crystal; symmetry; case; functional; result
CaF2; Fm-3m; +1.5% biaxial strain in the (110) plane; PBEsol; "hole effective mass (harmonic mean over directions) 1.926 m_e; strain energy per atom 2.636 meV/atom; mean in-plane normal stress in the tension-positive convention 2.085 GPa"
Ag3PS4; Pmn21; -; GLLB-SC; hole effective mass (harmonic mean over directions) 0.969 m_e